r2SCAN on r2SCAN+rVV10 geometries predicts that a vacuum-separated Hf0.5Zr0.5O2 (111) slab containing 6 cation planes and constructed from the non-centrosymmetric orthorhombic structure (space group Pca2_1) (polar axis c, Hf and Zr in alternate planes, with 1 × (OH⁻ added on the positive face and H⁺ added on the negative face), doped with 2 N for O and 1 O vacancy per 45 Å² cell, dopants in the middle layers) (remark: not checked against measurements; sensitive to the arrangement of H; its sign can depend on which middle layer the dopants took) has a change on doping in the vacuum-level step (polarization's positive face minus polarization's negative face) of 0.10 eV.
r2SCAN + Landauer transport predicts that the bcc W Σ5 (310)[001] symmetrical tilt grain boundary containing Cu (substitutional at W site, 6.3 solute atoms/nm²) (remark: this method missed its lab check on pure metals' clean boundaries; the solute changed the boundary's structure; the functionals differ widely on the added resistance; may not be converged) has a specific resistance added to the clean boundary's of 0.17 fΩ m², a specific resistance of 1.31 fΩ m², a mean electron reflection probability of 53.2 % and a Landauer conductance per area of 0.4068 ×10¹⁵ S/m².
HISS predicts that C on O's site next to interstitial H in β-Ga2O3 (C2/m) (on the O site with 3 Ga neighbours at a mean 1.91 Å, net spin 0 μB at charge +1 and 1 μB at charge 0, in a metastable form at charge +1) (remark: a lower electronic state was found; one charge is never the lowest (negative U); one vibration describes it poorly; from an extrapolated curve; such values missed their lab check) has a Huang Rhys factor (charge 0, from the geometry of charge +1) of 68.
G0W0@ωB97X-D3(BJ)//ωB97X-D3(BJ) gives gaseous SnCl2(NMe2)2 (name: dichlorobis(dimethylamido)tin) a binding energy of occupied level 1 (counted from the highest, with levels of like energy grouped) of 8.9 eV.
r2SCAN on r2SCAN+rVV10 geometries predicts that one H2 molecule in amorphous ZnSnO3 (at one cell's lowest site, centred 2.32 Å from the nearest atom of the undisturbed glass, closest contact H to O 2.23 Å) (remark: not checked against measurements; a learned potential made the glass; for the intact gas, which may also react with the glass) has a solution energy (from the free gas, negative if bound) of 0.39 eV.
rev-vdW-DF2 on r2SCAN+rVV10 geometries gives one H atom on free-standing monolayer 1H-WS2 with two S vacancies, one in each face and as close as they can be (landing-site geometry) a net spin moment of 1 μB.
HSE06 on r2SCAN geometries predicts that an O atom (bonded to 1 In and 2 Zn; 3.81 Å from the defect) at interstitial H (charge -1; as a hydroxyl; nearest metals Ga at 2.4 Å, Ga at 2.5 Å, Zn at 2.5 Å, In at 2.7 Å and In at 2.7 Å) in In-Ga-Zn oxide (amorphous, 3:2:1 metal atomic ratio) (remark: such values missed their lab check; a learned potential made the glass; it may ionize in a larger cell; metals trap two of the electrons, and in HSE06 such forms are almost never as stable as charge +1) has a quadrupole coupling C_Q of ¹⁷O of 4.90 MHz.
G0W0@ωB97X-D3(BJ)//ωB97X-D3(BJ) gives gaseous Ni(CO)3(PF3) (name: tricarbonyl(trifluorophosphine)nickel) (remark: not checked against measurements) a binding energy of occupied level 7 (counted from the highest, with levels of like energy grouped) of 16.7 eV, a binding energy of occupied level 8 (counted from the highest, with levels of like energy grouped) of 17.4 eV, a binding energy of occupied level 9 (counted from the highest, with levels of like energy grouped) of 18.6 eV, a binding energy of occupied level 10 (counted from the highest, with levels of like energy grouped) of 19.3 eV, a binding energy of occupied level 11 (counted from the highest, with levels of like energy grouped) of 19.4 eV and a binding energy of occupied level 12 (counted from the highest, with levels of like energy grouped) of 19.6 eV.
r2SCAN predicts that interstitial Sb in amorphous Ni55W45 (relaxed from the largest voids, site-averaged) (remark: this method missed its lab check; a learned potential made the glass; single hops understate the barrier to diffusion) has a barrier of the easiest single hop of 1.88 eV.
r2SCAN predicts that an O atom (bonded to 3 In and 2 Zn at 2.18 to 2.35 Å) in amorphous In-Zn oxide (In:Zn = 2:1) (defect-free, quenched sample 5) (remark: such values missed their lab check; a learned potential made the glass) has a quadrupole coupling C_Q of ¹⁷O of 2.24 MHz and a field-gradient asymmetry η of 0.38.
r2SCAN ΔSCF on HSE06 geometries predicts that a Si atom (bonded to 1 O at 1.61 Å, 2 N at 1.67 to 1.81 Å and 1 Br at 2.19 Å; bonded to the added Br; 0.7 Å into the amorphous Si3N4 from the interface) at a Si dangling bond (backed by two N and one O) with added Br (charge 0; 0.2 Å into the amorphous SiO2 from the interface) in a stack of SiO2 with an underlying Si3N4 layer (remark: atoms' shifts narrowly missed their lab check; one small model of the interface; the frozen core made Si's shifts 12% too large in test molecules) has a core-level Si 2p binding-energy shift (relative to the same atom without the defect) of 0.59 eV.
rev-vdW-DF2 gives an ordered monolayer of the sulfonic acid C4H10O3S (R-SO3H → RSO3* + H*, R = butyl, H* on a surface anion) on bare AlN(10-10) (4.32 molecules per nm², 2 per cell) (remark: not checked against measurements) a reaction energy per molecule (from the uncoated surface and the gas, negative if favourable) of -4.59 eV and a reaction energy per area (from the uncoated surface and the gas, negative if favourable) of -19.8 eV/nm².